{"formula": "α-cristobalite SiO2(101) with 4.9 single silanols per nm²", "case": "band of the O-H stretch of hydrogen-bonded OH bonded to Hf (one mode per cell) at the reacting site after the step O-Hf(C5H5)2Cl* + H2O → O-Hf(C5H5)2(OH)* + HCl (earlier: HfCp2Cl2 binds at O-H and loses Cl as HCl), 1.6 nm² cell", "xc": "PBEsol", "remark": "not checked against measurements; another conformer than in r2SCAN+rVV10; the product may have lower forms; rough, from few k-points", "sum of the two in-plane components of the infrared intensity per cell [km/mol]": 360}